First-principles data

Compound  Space group  Case  Functional  Remark  Result
V$_3$Te$_4$Se$_2$  Cm  -  rMS-RPBEl  doubtful: it includes the strain energy of another functional's geometry  enthalpy of formation -0.4 eV per atom
Pd$_2$InAl (110)  P4/mmm  13.0 Å thick  HISS  doubtful: it includes the strain energy of another functional's geometry  surface energy 1.2 J/m2
Si$_2$Sb$_2$Te$_3$S$_3$  P1  -  r2SCAN+D3(BJ)  doubtful  conduction-band effective mass 0.37 mₑ
haydeeite (MgH$_6$Cu$_3$O$_6$Cl$_2$)  -  neutral magnesium-on-copper antisite defect, 36-site supercell  PBE0-1/3  -  calculated energy gap between occupied and unoccupied states 5.980 eV; net magnetic moment of the simulation cell (spin only) 5 μB; highest spin magnetic moment among all atomic sites 0.782 μB